DFT results

1. chalcopyrite ZnSiAs2 [I-42d], at 2 GPa: DFT-r2SCAN lattice constant a 5.560 Å, lattice constant c 10.84 Å, density 4.823 g/cm³, mean distance to the nearest neighbour 2.368 Å [expt.: ZnSiAs2 (I-42d) at ambient pressure: a = 5.606 Å; ZnSiAs2 (chalcopyrite, I-42d) at ambient pressure: density 4.7 g/cm³]
2. Ge2HfO8Ti [Cmmm, No. 65]: DFT-r2SCAN lattice constant a 6.435 Å, lattice constant b 6.541 Å, lattice constant c 5.939 Å, density 6.638 g/cm³, mean distance to the nearest neighbour 1.921 Å
3. Ag2BaGeSSe3 [P1, No. 1], +2% [100] uniaxial strain: DFT-HSE06 lattice constant a 6.626 Å, lattice constant b 6.514 Å, lattice constant c 6.566 Å, density 5.383 g/cm³, mean distance to the nearest neighbour 2.502 Å, shortest distance from S to its first shell of neighbours 2.229 Å
4. Cu3S3TaTe [R3m, No. 160]: DFT-r2SCAN lattice constant a 8.072 Å, lattice constant c 9.371 Å, density 5.609 g/cm³, mean distance to the nearest neighbour 2.355 Å